First-principles data

| compound | symmetry | system | experimental value | functional | remark | result |
|---|---|---|---|---|---|---|
| anatase TiO2 with 4 Al for Ti and 4 Sb for Ti in 8 formula units | - | lowest arrangement found, stress-free, space group P2/c, the ideal anatase cell's axes a ≤ b, single domain at 0 K and fixed strain | - | r2SCAN+rVV10 with PBEsol's Born charges and ε∞ | this method missed its lab check | relative permittivity εr in the b direction from the D–E chord between ±1 MV/cm 9.23; induced polarization ΔP along b at E = 1 MV/cm 0.73 μC/cm2; volumetric capacitive energy density at 1 MV cm⁻¹ along b 0.37 J/cm³ |
| gas-phase reaction Ti(N(CH3)2)4 → Ti(CH3NCH2)(N(CH3)2)2 + HN(CH3)2 | - | - | - | optB88-vdW//PBE0-D3(BJ) | the same calculation in ωB97M-V missed its lab check on main-group barriers; the saddle lies below the separated products | enthalpy of activation at 298 K for a single step 138.6 kJ/mol |
| tailed-C7 adsorbed on Rh(111) | - | tailed-C7: a ring of six bare carbon atoms with a seventh on it | - | r2SCAN+rVV10//rev-vdW-DF2 | the same calculation in rev-vdW-DF2 missed its lab check; the slab's lower magnetic state isn't used | E_f (vs. CH₄(g), H₂(g)) 14.13 eV |
| two-atom system of uncharged Ar and Hg in free space | - | lowest-energy electronic solution found, vs. two non-interacting atoms | - | scalar-relativistic Hartree-Fock | not checked against measurements | two-body interaction energy at 0.7 Å separation 682.0 eV; two-body interaction energy at 0.8 Å separation 411.8 eV; two-body interaction energy at 0.9 Å separation 256.5 eV; two-body interaction energy at 1 Å separation 165.7 eV; two-body interaction energy at 1.1 Å separation 110.6 eV; two-body interaction energy at 1.2 Å separation 75.42 eV |
| gas-phase dissociative ionization e⁻ + Co(NMe2)2 → Co(NMe2) + NMe2⁺ + 2 e⁻ | - | - | - | ωB97M-V//ωB97X-D3(BJ) | not checked against measurements; a ground state's spin is unsure; spin-contaminated; the ion is taken intact, though it has a lower isomer | 0 K thermochemical threshold energy 11.68 eV |
| β-tungsten monoboride | - | - | - | RPBE | not checked against measurements | spin-summed Fermi surface area 42.7 Å⁻²; Fermi velocity averaged over the Fermi surface 7.51 ×10⁵ m/s; Fermi-level DOS per atom 0.426 states/(eV atom) |
| amorphous InGaZnO₄ generated with a cooling rate of 270 K/ps | - | O atom (neighbours Ga at 1.86 Å (which has 5 O), Ga at 1.86 Å (3 O), Ga at 2.16 Å (5 O); 3.13 Å from the defect) at an O vacancy (charge 0; the missing O was bonded to 1 In and 2 Ga; nearest metals Ga at 1.4 Å, Ga at 1.5 Å, In at 2.3 Å, In at 3.3 Å and In at 3.7 Å) | - | LAK on r2SCAN geometries | such values missed their lab check; a learned potential made the glass; includes a lasting rearrangement of the glass | electric quadrupole coupling constant C_Q of the O-17 nucleus 5.72 MHz; η (EFG) 0.54 |
| insertion SiBr₄(g) + SiH₂(g) → SiH₂BrSiBr₃(g) | - | - | - | transition-state theory with Eckart tunneling on PW6B95-D3(BJ)//ωB97X-D3(BJ) | the same calculation in ωB97M-V missed its lab check on rates; overstated, as the saddle lies below the reactants; may be far slower at low pressure | log₁₀ of the rate coefficient in cm³ molecule⁻¹ s⁻¹ at 100 °C in the high-pressure limit -10.0; log₁₀ of the rate coefficient in cm³ molecule⁻¹ s⁻¹ at 200 °C in the high-pressure limit -10.6; log₁₀ of the rate coefficient in cm³ molecule⁻¹ s⁻¹ at 300 °C in the high-pressure limit -11.1; log₁₀ of the rate coefficient in cm³ molecule⁻¹ s⁻¹ at 400 °C in the high-pressure limit -11.4 |
| amorphous phase of In-Ga-Zn-O with 3:1:2 cation stoichiometry | - | Zn atom (bonded to 5 O; 3.64 Å from the defect) at an O vacancy holding one H (charge +1; as H on metal; the missing O was bonded to 4 In; nearest metals In at 2.1 Å, In at 2.3 Å, In at 2.3 Å, In at 2.5 Å and Ga at 3.5 Å) | - | LAK on r2SCAN geometries | such values missed their lab check; a learned potential made the glass | ⁶⁷Zn quadrupole coupling constant (C_Q) 21.7 MHz |
| bare Ru(0001) | - | Cl atom (bonded to 3 Ru of the surface) of reacted AlMeCl2 (split into CH3AlCl (on Ru) and Cl (on Ru)), coverage 0.99 per nm² | - | RPBE ΔSCF on r2SCAN+rVV10 geometries | not checked against measurements; other products may be lower | core-level Cl 2p3/2 binding-energy shift (relative to Cl bonded to Al in gaseous AlMeCl2, after adding the adsorbate-free surface's work function) -2.04 eV |
| H-passivated Si(100)-(2×1), each dimer atom bonded to one H | - | reaction Si-H* + SiH2I2 → Si-SiH2I* + HI (ligand exchange on a hydrogen-ended surface), 1.18 nm² slab cell | - | r2SCAN+rVV10 | not checked against measurements | adsorption energy before reaction (negative if bound) -0.37 eV; reaction energy with both reactants and products at infinite separation 0.43 eV; reaction energy from separated reactants to adsorbed products, before desorption 0.23 eV; energy of desorption of the gaseous product 0.21 eV |
| α-cristobalite SiO2(101) with 4.9 single silanols per nm² | - | etch step (*NH)(*O)2SiF + HF(g) + NH3(g) → (*NH)(*O)SiF2 + *OH + NH3(g) (HF breaking the Si-O back bond, with NH3 as the proton's relay; NH in place of one of the site's O neighbours), 1.63 nm² cell | - | HSE06-D3(BJ)//r2SCAN+rVV10 with a CCSD(T) cluster correction | r2SCAN+rVV10 missed its lab check on barriers; a barrierless path may exist; a lower adsorbed state, with the proton already passed, may exist; the saddle may be that of another motion | reaction barrier measured from the adsorbed initial state 1.04 eV |
| ferroelectric lithium tantalate | R3c | Ru_Li, μi = μi(pure element) for every species | - | r2SCAN with HSE06 band edges | not checked against measurements | midgap formation energy 3.39 eV; lowest-formation-energy charge state at midgap 2 e |
| gaseous MoOF⁻ | - | triplet, anion of: fluorooxomolybdenum | - | B2GP-PLYP-D3(BJ)//ωB97X-D3(BJ) | the singlet is spin-contaminated, so the true gap is probably about twice this | singlet–triplet electronic energy gap (ES − ET) 0.28 eV |
| wurtzite cadmium sulfide | - | Naᵢ | CdS (P63mc): defect level below the conduction band 31.5 meV (for Na, interstitial donor) | r2SCAN+rVV10 with HSE06 band edges + a hydrogenic model with r2SCAN's band mass | a lower state may be missing | (1+/0) level relative to the valence band maximum 2.20 eV; (1+/0) level's depth below the conduction band minimum 0.03 eV |
| BF₃/Mo(110) | - | - | - | rev-vdW-DF2 | this method missed its lab check | E_ads (negative if bound) -0.65 eV; E_form (ref. HF(g), BH₃(g), H₂(g)) -4.80 eV |
| gaseous AsMe | - | name: methylarsenic | - | PBE0-D3(BJ)//ωB97X-D3(BJ) | - | first adiabatic ionization energy 8.60 eV |
| SrTiO₃ perovskite with 2 Ta on Ti sites and 1 strontium vacancy per 8 f.u. | - | most stable arrangement identified, P2 cell fully relaxed at 0 GPa | - | r2SCAN+rVV10 | not checked against measurements | proportion of the valence band edge derived from oxygen states 0.98; relative contribution of Ti orbitals to the CB edge 0.90 |
| gas-phase reaction RuCp(dmpd) + NH3 → RuCp(NH2) + Hdmpd | - | dmpd: 2,4-dimethylpentadienyl | - | ωB97M(2)//PBE0-D3(BJ) | not checked against measurements; the saddle lies below the separated products; the barrier from the reactants' complex may be much higher | single-step enthalpy barrier at 298 K from separated reactants 106.1 kJ/mol |
| SiH3Br adsorbed on Si-terminated hexagonal MoSi2(10-11) | - | - | - | optB88-vdW//rev-vdW-DF2 | the same calculation in rev-vdW-DF2 missed its lab check on binding energies | adsorption free energy in the harmonic approximation at 200 °C and 10 Pa 0.66 eV; adsorption free energy in the harmonic approximation at 300 °C and 10 Pa 0.87 eV; adsorption free energy in the harmonic approximation at 400 °C and 10 Pa 1.09 eV |
| the aqueous cleavage of the Ti-O bond of Ti(OH)3-OSi(OH)3 (a cluster model of a silicate of Ti) by H2O2 (keeping its O-O bond) | - | 3 further explicit waters, etchant at 1 mol/L, an alternative to the lowest path found, a path on which the metal first binds the new group | - | r2SCAN-D4/SMD//B3LYP-D4 | this method missed its lab check; the metal has fewer neighbors than in many solids, so may react far more easily than its film; the metal may hold too few waters; ωB97M-V's barriers on metals are below measured ones; forms with a further bridge, which can be much lower, were left out | effective activation Gibbs energy at 25 °C (maximum rise above the lowest preceding minimum, reactants included) 43.5 kJ/mol |
| SiO2 on Si(001) under 1.5% biaxial tension | - | Si dangling bond (backed by three Si, a centre of the Pb family) near the interface, 0.9 Å deep in Si, measured from interface 1 | - | HISS | one site in one model; the same calculation in HSE06 failed its lab check | defect effective U parameter centered on charge state 0 1.15 eV |
| pre-reaction complex for the gas-phase abstraction reaction Ga(C₂H₅)₃ + H → Ga(C₂H₄)(C₂H₅)₂ + H₂ | - | spin-1/2 state | - | ωB97X-D3(BJ) | - | ΔS(298 K, 1 bar) relative to separated reactants -88.6 J/(mol K); d(Ga–H) of the additional bond between the reactants 1.59 angstrom; Mayer bond order of the extra gallium–hydrogen bond connecting the two reactant fragments 0.95; net Hirshfeld charge on the first reactant moiety 0.16 e; spin density summed over the first reactant's atoms 0.98 |
| the gas-phase dissociation Ta(NH2)⁻ → Ta + NH2⁻ | - | - | - | ωB97M-V//ωB97X-D3(BJ) | not checked against measurements; an atom's spin-orbit lowering may be too small | reaction energy for dissociation at 0 K 3.35 eV |
| amorphous Al₂O₃ surface with an F coverage of 7.2 nm⁻² | - | reaction Al* + 3 F* + 2 Zn(C2H5)2(g) → Al vacancy + AlF(C2H5)2(g) + 2 ZnF(C2H5)(g) at a top Al atom (originally bonded to 2 O and 2 F), lateral cell area of 1.11 nm² | - | rev-vdW-DF2//r2SCAN+rVV10 | r2SCAN+rVV10 missed its lab check on which materials etch; one patch of a glass that a learned potential made; the surface is metastable, as it has a lower form | net reaction energy per atom removed 4.04 eV |
| aqueous [Bi(C2H5NO2)(OH)(H2O)3]²⁺ | - | pentagonal pyramidal, singlet, ligand bound by 2 carboxyl O, protonated at amine N; ligand, in any protonation state: glycinate | - | B3LYP-D4/C-PCM with 12 explicit outer waters | - | dav(Bi–O_carboxyl) 2.611 angstrom; ⟨r(Bi–OOH)⟩ 2.147 angstrom; mean Bi–O(water) bond distance 2.440 angstrom; number of hydrogen bonds donated to outer-sphere water molecules 10; number of H-bonds accepted by the solute from the outer waters 4 |
| gas-phase dissociative ionization e⁻ + Ru(allyl)(cod) → Ru(cod) + allyl⁺ + 2 e⁻ | - | cod: 1,5-cyclooctadiene | - | PBE0-D3(BJ)//ωB97X-D3(BJ) | not checked against measurements | 0 K thermochemical threshold energy 10.92 eV |
| 4H-silicon carbide | P6₃mc | nearest-neighbor V_C–V_C pair, C(k) and C(k) sites, total magnetization 0 μ_B (q = 0) and 1 μ_B (q = -1) | - | DD-r2SCAN + one-dimensional multiphonon theory with HSE06 coupling | from an extrapolated curve; such values missed their lab check badly, and real capture can be far faster | direct non-radiative multiphonon capture cross-section for electrons at 300 K, defect initially in charge state 0 5.7e-17 cm² |
| O interstitial in amorphous Ga-Zn-O (Ga:Zn = 2:1) | - | site optimized at q = 0 to a peroxide unit, with Ga neighbors 2.06 and 2.22 Å from one O and 1.95 and 2.08 Å from the other | - | DD-PBE0 | a learned potential made the glass; not checked against measurements, and a related check on crystals missed; a single hole may be bound too weakly; one site in one model | (0/1−) level's depth below the conduction band minimum 1.81 eV; (1−/2−) level's depth below the conduction band minimum 2.17 eV; (0/1−) level relative to the valence band maximum 2.43 eV; (1−/2−) level relative to the valence band maximum 2.06 eV |
| a-Ga-Zn-O (cation ratio Ga:Zn = 5:1) | - | Ga atom (bonded to 5 O; 2.57 Å from the defect) at interstitial H (charge +1; as a hydroxyl; nearest metals Zn at 2.4 Å, Ga at 2.6 Å, Ga at 2.6 Å, Zn at 2.8 Å and Zn at 2.8 Å) | - | LAK on r2SCAN geometries | such values missed their lab check; a learned potential made the glass | nuclear quadrupole coupling constant C_Q of ⁷¹Ga 8.4 MHz |
| Ga₂O₃ in the amorphous phase | - | Ga atom (neighbours O at 1.87, 1.92 and 1.94 Å; nearest metal Ga at 2.88 Å; 1.91 Å from the defect) with the most spin in its sphere at an O vacancy (charge +1; the missing O was bonded to 2 Ga; nearest metals Ga at 1.7 Å, Ga at 1.9 Å, Ga at 3.0 Å, Ga at 3.5 Å and Ga at 3.6 Å) | - | r²SCAN | not checked against measurements; a learned potential made the glass; this method's Ga and In couplings were 30 to 70% too small in two measured radicals; the isotropic part lacks core polarization; this form is never the stable one in HSE06 | ⁶⁹Ga isotropic hyperfine coupling constant 2947 MHz; ⁶⁹Ga hyperfine tensor eigenvalue closest to zero 2874 MHz; ⁶⁹Ga HFC tensor principal value of intermediate magnitude 2875 MHz; principal value of A(⁶⁹Ga) with the largest magnitude 3093 MHz |
| two-atom system of uncharged Ni and Te in free space | - | lowest-energy electronic solution found, vs. two non-interacting atoms | - | scalar-relativistic r2SCAN | not checked against measurements | two-body interaction energy at 1.3 Å separation 37.22 eV; two-body interaction energy at 1.4 Å separation 22.35 eV; two-body interaction energy at 1.5 Å separation 12.81 eV; two-body interaction energy at 1.6 Å separation 6.646 eV; two-body interaction energy at 1.8 Å separation 0.137 eV; two-body interaction energy at 2 Å separation -2.347 eV |